Simulation summary

[r2SCAN+rVV10] tetragonal (P42/nmc) Hf0.5Zr0.5O2 with Y on 12.5% of the cation sites and W on 6.25% of the cation sites, stress-free, one quasi-random Hf13Zr13Y4W2O64 cell (remark: the tetragonal cell is distorted, and is tetragonal only on average): average Born effective charge of Y = 3.99 e, average Born effective charge of Hf = 5.31 e, average Born effective charge of Zr = 5.39 e, average Born effective charge of W = 6.87 e, average Born effective charge of O = -2.64 e
[r2SCAN+rVV10] tetragonal P42/nmc phase of ZrO2 with Y (6.25% of cation sites) and Sc (6.25% of cation sites), charge-balanced by vacancies on 3.12% of the O sublattice, stress-free, one quasi-random Zr28Y2Sc2O62 cell: average Born effective charge of Y = 3.98 e, average Born effective charge of Zr = 5.39 e, average Born effective charge of Sc = 3.94 e, average Born effective charge of O = -2.69 e
[r2SCAN+rVV10] polar orthorhombic (Pca21) ZrO2 with Y on 6.25% of the cation sites and compensating vacancies on 1.56% of the O sites, (001) film at 0% biaxial strain, one quasi-random Zr30Y2O63 cell: average Born effective charge of Y = 3.99 e, average Born effective charge of Zr = 5.34 e, average Born effective charge of O = -2.67 e
[r2SCAN+rVV10] t-HfO2:Y (P42/nmc) with 6.25% Y on the cation sublattice and 1.56% charge-compensating V_O on the O sublattice, clamped to the polar phase's (111) plane at +3% biaxial strain, in its own lowest orientation, one quasi-random Hf30Y2O63 cell (remark: the tetragonal cell is distorted, and is tetragonal only on average): average Born effective charge of Y = 3.93 e, average Born effective charge of Hf = 5.14 e, average Born effective charge of O = -2.57 e
[r2SCAN+rVV10] yttrium-doped ZrO2 in the polar Pca2_1 phase, Y on 18.8% of cation sites with compensating V_O on 4.69% of O sites, stress-free, one quasi-random Zr26Y6O61 cell (remark: the polar phase is strongly distorted; a more distorted form of the stress-free polar phase is lower): average Born effective charge of Y = 3.93 e, average Born effective charge of Zr = 5.28 e, average Born effective charge of O = -2.64 e
[r2SCAN+rVV10] monoclinic Hf0.5Zr0.5O2, space group P21/c, doped with yttrium (6.25% of cation sites) and containing 1.56% compensating oxygen vacancies, clamped to the polar phase's (001) plane at -2% biaxial strain, in its own lowest orientation, one quasi-random Hf15Zr15Y2O63 cell: average Born effective charge of Y = 3.93 e, average Born effective charge of Hf = 5.15 e, average Born effective charge of Zr = 5.23 e, average Born effective charge of O = -2.60 e
[r2SCAN+rVV10] m-phase ZrO2 (P21/c) containing yttrium at 12.5% and molybdenum at 6.25% of all cations, stress-free, one quasi-random Zr26Y4Mo2O64 cell: average Born effective charge of Y = 4.02 e, average Born effective charge of Zr = 5.34 e, average Born effective charge of Mo = 6.42 e, average Born effective charge of O = -2.62 e
[r2SCAN+rVV10] polar orthorhombic (Pca21) HfO2 with Y on 6.25% of the cation sites and Nb on 6.25% of the cation sites, stress-free, one quasi-random Hf28Y2Nb2O64 cell: average Born effective charge of Y = 4.00 e, average Born effective charge of Hf = 5.23 e, average Born effective charge of Nb = 6.16 e, average Born effective charge of O = -2.60 e
[r2SCAN+rVV10] monoclinic (P21/c) Hf0.5Zr0.5O2 with Y on 6.25% of the cation sites, Ti on 3.12% of the cation sites and compensating vacancies on 1.56% of the O sites, stress-free, one quasi-random Zr15Hf14Y2TiO63 cell: average Born effective charge of Y = 3.97 e, average Born effective charge of Hf = 5.15 e, average Born effective charge of Zr = 5.25 e, average Born effective charge of Ti = 4.66 e, average Born effective charge of O = -2.59 e
[r2SCAN+rVV10] charge-compensated Y/Si co-doped polar orthorhombic HfO2 (Pca2_1) with Y on 12.5% and Si on 6.25% of cation sites and vacancies on 3.12% of O sites, stress-free, one quasi-random Hf26Y4Si2O62 cell (remark: the polar phase is strongly distorted): average Born effective charge of Y = 3.96 e, average Born effective charge of Hf = 5.12 e, average Born effective charge of Si = 3.68 e, average Born effective charge of O = -2.52 e
[r2SCAN+rVV10] tetragonal P42/nmc phase of Hf0.5Zr0.5O2 with Y (12.5% of cation sites) and Ce (6.25% of cation sites), charge-balanced by vacancies on 3.12% of the O sublattice, stress-free, one quasi-random Hf13Zr13Y4Ce2O62 cell (remark: the tetragonal cell is distorted, and is tetragonal only on average; nearer to cubic than to tetragonal): average Born effective charge of Y = 3.98 e, average Born effective charge of Hf = 5.24 e, average Born effective charge of Zr = 5.37 e, average Born effective charge of Ce = 5.24 e, average Born effective charge of O = -2.65 e
[r2SCAN+rVV10] polar Pca2₁ phase of HfO2 with 12.5 cat.% Y and 12.5 cat.% Ta, stress-free, one quasi-random Hf24Y4Ta4O64 cell: average Born effective charge of Y = 3.99 e, average Born effective charge of Hf = 5.23 e, average Born effective charge of Ta = 6.20 e, average Born effective charge of O = -2.60 e
[r2SCAN+rVV10] monoclinic (P21/c) ZrO2 with Y on 6.25% of the cation sites, Ga on 6.25% of the cation sites and compensating vacancies on 3.12% of the O sites, stress-free, one quasi-random Zr28Y2Ga2O62 cell: average Born effective charge of Y = 3.93 e, average Born effective charge of Zr = 5.23 e, average Born effective charge of Ga = 3.50 e, average Born effective charge of O = -2.60 e